Computed values

* Al(111) on PbWO4(101) (scheelite structure): r2SCAN+rVV10 interlayer distance at the interface 2.36 angstrom
* Fe(110) on Si3N4(10−10) (α-silicon nitride structure): r2SCAN+rVV10 interlayer distance at the interface 1.77 angstrom
* Au (001)/Ga2O3 (010) (β-gallia structure): r2SCAN+rVV10 interlayer distance at the interface 2.05 angstrom
* Pt3Sn (111)/Al2O3 (01−12) (corundum structure): r2SCAN+rVV10 interlayer distance at the interface 2.16 angstrom